r2SCAN predicts that Y3Rh4Ge4 in Immm has an occupation n_4d per Y atom of 2.1, a band center ε_4d − E_F of occupied Y states of -2.60 eV, an occupation n_4d per Rh atom of 8.4, a band center ε_4d − E_F of occupied Rh states of -2.51 eV, an occupation n_4s per Ge atom of 1.3 and a band center ε_4s − E_F of occupied Ge states of -9.10 eV.

r2SCAN predicts that ZnIn2Ga2 in P4/mbm has an occupation n_4s per Ga atom of 1.3, a band center ε_4s − E_F of occupied Ga states of -5.78 eV, an occupation n_4p per Ga atom of 2.2 and a band center ε_4p − E_F of occupied Ga states of -3.67 eV.

r2SCAN gives Cr2IrC in P63/mmc an occupation n_3d per Cr atom of 5.0, a band center ε_3d − E_F of occupied Cr states of -2.81 eV, an occupation n_5d per Ir atom of 7.9, a band center ε_5d − E_F of occupied Ir states of -3.51 eV, an occupation n_2p per C atom of 3.3 and a band center ε_2p − E_F of occupied C states of -4.93 eV.

r²SCAN+U predicts that KMnNpO6 in P312 has an occupation n_3p per K atom of 6.0, a mean energy of the filled potassium 3p states measured from the valence band edge of -11.02 eV, an occupation n_3d per Mn atom of 4.8, a mean energy of the filled manganese 3d states measured from the valence band edge of -3.79 eV, an occupation n_6d per Np atom of 1.7 and a mean energy of the filled neptunium 6d states measured from the valence band edge of -3.72 eV.

r²SCAN+rVV10 predicts that La2MgBi4 in P-4m2 has an occupation n_5d per La atom of 2.1, an occupation n_4f per La atom of 0.2, a band center ε_4f − E_F of occupied La states of -0.93 eV, an occupation n_6s per Bi atom of 1.7, a band center ε_6s − E_F of occupied Bi states of -10.28 eV and an occupation n_6p per Bi atom of 3.6.

r2SCAN gives Pd8InBi2 in Immm an occupation n_6s per Bi atom of 1.7, a band center ε_6s − E_F of occupied Bi states of -11.47 eV, an occupation n_6p per Bi atom of 3.1 and a band center ε_6p − E_F of occupied Bi states of -4.01 eV.

r2SCAN gives K3BN2 in R-3c an occupation n_3p per K atom of 6.0, a mean energy of the filled potassium 3p states measured from the valence band edge of -13.96 eV, an occupation n_2p per B atom of 1.6, a mean energy of the filled boron 2p states measured from the valence band edge of -2.43 eV, an occupation n_2p per N atom of 4.4 and a mean energy of the filled nitrogen 2p states measured from the valence band edge of -1.59 eV.

r2SCAN gives BaCaNi3Ge2 in Pmma an occupation n_5p per Ba atom of 6.0, a band center ε_5p − E_F of occupied Ba states of -13.60 eV, an occupation n_3d per Ni atom of 9.0, a band center ε_3d − E_F of occupied Ni states of -1.81 eV, an occupation n_4s per Ge atom of 1.6 and a band center ε_4s − E_F of occupied Ge states of -8.87 eV.

r2SCAN predicts that ScZrPt4Ga2 in P-6m2 has an occupation n_4s per Ga atom of 1.2, a band center ε_4s − E_F of occupied Ga states of -7.16 eV, an occupation n_4p per Ga atom of 2.4 and a band center ε_4p − E_F of occupied Ga states of -3.71 eV.

r2SCAN predicts that Ag3SbBr2F6 in C2/m has an occupation n_4d per Ag atom of 9.9, a mean energy of the filled silver 4d states measured from the valence band edge of -1.97 eV, an occupation n_5s per Sb atom of 0.6, a mean energy of the filled antimony 5s states measured from the valence band edge of -10.15 eV, an occupation n_5p per Sb atom of 0.8 and a mean energy of the filled antimony 5p states measured from the valence band edge of -7.02 eV.

r2SCAN gives AgMgInF6 in P42nm an occupation n_2p per F atom of 5.7 and a mean energy of the filled fluorine 2p states measured from the valence band edge of -4.30 eV.

r2SCAN predicts that CsEr2Cu3S5 in Cmcm has an occupation n_5p per Cs atom of 6.0, a mean energy of the filled cesium 5p states measured from the valence band edge of -8.49 eV, an occupation n_5d per Er atom of 2.0, an occupation n_3d per Cu atom of 9.7, a mean energy of the filled copper 3d states measured from the valence band edge of -1.92 eV and an occupation n_3p per S atom of 4.9.

r2SCAN gives Nb2Mn3Pt4 in C2/m an occupation n_4d per Nb atom of 4.3, a band center ε_4d − E_F of occupied Nb states of -2.83 eV, an occupation n_3d per Mn atom of 5.6, a band center ε_3d − E_F of occupied Mn states of -2.89 eV, an occupation n_5d per Pt atom of 8.9 and a band center ε_5d − E_F of occupied Pt states of -3.99 eV.

r²SCAN+rVV10 predicts that Sc(NO3)2(OH)·3H2O in P-1 has an occupation n_3d per Sc atom of 1.1, a mean energy of the filled scandium 3d states measured from the valence band edge of -2.75 eV, an occupation n_2p per N atom of 1.8, a mean energy of the filled nitrogen 2p states measured from the valence band edge of -7.44 eV, an occupation n_1s per H atom of 0.3 and a mean energy of the filled hydrogen 1s states measured from the valence band edge of -6.62 eV.

r2SCAN gives BaPt(SO4)2 in C2/m an occupation n_2p per O atom of 4.9 and a mean energy of the filled oxygen 2p states measured from the valence band edge of -4.65 eV.

r2SCAN gives VCrPt2 in P4/mmm an occupation n_3d per V atom of 3.8, a band center ε_3d − E_F of occupied V states of -1.92 eV, an occupation n_3d per Cr atom of 5.0, a band center ε_3d − E_F of occupied Cr states of -1.98 eV, an occupation n_5d per Pt atom of 8.9 and a band center ε_5d − E_F of occupied Pt states of -4.13 eV.

r2SCAN predicts that Ag2Nb4O7(SeO3)4 in P-1 has an occupation n_2p per O atom of 4.8 and a mean energy of the filled oxygen 2p states measured from the valence band edge of -3.49 eV.

r²SCAN+rVV10 predicts that Ba2AgAuSb2 in P-6m2 has an occupation n_5s per Sb atom of 1.8, a band center ε_5s − E_F of occupied Sb states of -9.57 eV, an occupation n_5p per Sb atom of 4.5 and a band center ε_5p − E_F of occupied Sb states of -2.53 eV.

r2SCAN gives YSb5O12 in R-3m an occupation n_4d per Y atom of 1.0, a mean energy of the filled yttrium 4d states measured from the valence band edge of -2.55 eV, an occupation n_5s per Sb atom of 1.0, a mean energy of the filled antimony 5s states measured from the valence band edge of -6.41 eV, an occupation n_5p per Sb atom of 1.2 and a mean energy of the filled antimony 5p states measured from the valence band edge of -3.88 eV.

r2SCAN predicts that Hf4BN2 in Cmcm has an occupation n_5d per Hf atom of 2.7, a band center ε_5d − E_F of occupied Hf states of -3.00 eV, an occupation n_2p per B atom of 2.6, a band center ε_2p − E_F of occupied B states of -2.54 eV, an occupation n_2p per N atom of 4.1 and a band center ε_2p − E_F of occupied N states of -5.38 eV.

r2SCAN gives Hf2CuSi4 in Cmcm an occupation n_5d per Hf atom of 3.4, a band center ε_5d − E_F of occupied Hf states of -2.94 eV, an occupation n_3d per Cu atom of 9.7, a band center ε_3d − E_F of occupied Cu states of -3.73 eV, an occupation n_3p per Si atom of 2.8 and a band center ε_3p − E_F of occupied Si states of -3.79 eV.

r2SCAN predicts that ScCu4ZnGa2 in R-3m has an occupation n_4s per Ga atom of 1.3, a band center ε_4s − E_F of occupied Ga states of -7.03 eV, an occupation n_4p per Ga atom of 3.0 and a band center ε_4p − E_F of occupied Ga states of -3.34 eV.

r²SCAN+rVV10 predicts that Cs2MnGaS4 in Fddd has an occupation n_5p per Cs atom of 6.0, a mean energy of the filled cesium 5p states measured from the valence band edge of -8.18 eV, an occupation n_3d per Mn atom of 5.3, a mean energy of the filled manganese 3d states measured from the valence band edge of -2.79 eV, an occupation n_4s per Ga atom of 0.9 and a mean energy of the filled gallium 4s states measured from the valence band edge of -8.10 eV.

r2SCAN predicts that Ba2Ag(PO4)2 in C2/m has an occupation n_2p per O atom of 5.1 and a mean energy of the filled oxygen 2p states measured from the valence band edge of -3.14 eV.

r²SCAN+rVV10 predicts that K2CeNp2S6 in C2/m has an occupation n_5f per Np atom of 4.1, a mean energy of the filled neptunium 5f states measured from the valence band edge of -0.64 eV, an occupation n_3p per S atom of 4.7 and a mean energy of the filled sulfur 3p states measured from the valence band edge of -2.75 eV.

r2SCAN gives TiCuSb in I4/mmm an occupation n_5p per Sb atom of 3.8 and a band center ε_5p − E_F of occupied Sb states of -4.31 eV.

r2SCAN gives Sc4PdIn12 in Im-3m an occupation n_3d per Sc atom of 1.9, a band center ε_3d − E_F of occupied Sc states of -1.75 eV, an occupation n_4d per Pd atom of 9.3, a band center ε_4d − E_F of occupied Pd states of -4.06 eV, an occupation n_5s per In atom of 1.1 and a band center ε_5s − E_F of occupied In states of -5.89 eV.

r2SCAN gives Hf3Pd2PtGa3 in P-6 an occupation n_5d per Hf atom of 2.9, a band center ε_5d − E_F of occupied Hf states of -2.78 eV, an occupation n_4d per Pd atom of 9.1, a band center ε_4d − E_F of occupied Pd states of -4.12 eV, an occupation n_5d per Pt atom of 8.8 and a band center ε_5d − E_F of occupied Pt states of -4.41 eV.

r2SCAN predicts that AgH3C5O3S in P-1 has an occupation n_4d per Ag atom of 9.8, a mean energy of the filled silver 4d states measured from the valence band edge of -1.76 eV, an occupation n_1s per H atom of 0.7, a mean energy of the filled hydrogen 1s states measured from the valence band edge of -6.09 eV, an occupation n_2p per C atom of 2.9 and a mean energy of the filled carbon 2p states measured from the valence band edge of -5.10 eV.

r2SCAN gives NbFe4Ni in F-43m an occupation n_4d per Nb atom of 4.4, a band center ε_4d − E_F of occupied Nb states of -2.77 eV, an occupation n_3d per Fe atom of 6.8, a band center ε_3d − E_F of occupied Fe states of -2.66 eV, an occupation n_3d per Ni atom of 8.8 and a band center ε_3d − E_F of occupied Ni states of -2.10 eV.

r2SCAN gives SrCrO4 in I41/a an occupation n_3d per Cr atom of 3.9, a mean energy of the filled chromium 3d states measured from the valence band edge of -3.68 eV, an occupation n_2p per O atom of 4.8 and a mean energy of the filled oxygen 2p states measured from the valence band edge of -2.06 eV.

r²SCAN+rVV10 gives BaGd2Te4 in Pnma an occupation n_5p per Ba atom of 6.0, a mean energy of the filled barium 5p states measured from the valence band edge of -13.25 eV, an occupation n_5d per Gd atom of 1.9, an occupation n_4f per Gd atom of 7.1, a mean energy of the filled gadolinium 4f states measured from the valence band edge of -5.26 eV and an occupation n_5s per Te atom of 1.7.